Calculated properties

| Formula | Case | Functional | Remark | Ru 3d5/2 core-level binding energy (CLBE, Fermi-level reference, aligned to one measured peak) [eV] | ΔBE(Ru 3d5/2) vs. the substrate peak [eV] |
|---|---|---|---|---|---|
| Ru(0001) slab with H adatoms in threefold fcc sites at full monolayer coverage | surface Ru atom (bonded to 3 H and 9 Ru, and to Si of the adsorbate; 0.3 Å above the adsorbate-free surface's top heavy atom; one of 2 alike) beside reacted SiH2(NHtBu)2 (turned into C8H23N2Si (with H from the slab, on Ru)), adsorption density 0.63 nm⁻² | RPBE ΔSCF on r2SCAN+rVV10 geometries | its lab check passed, but had no case like this; other products may be lower | 280.00 | 0.00 |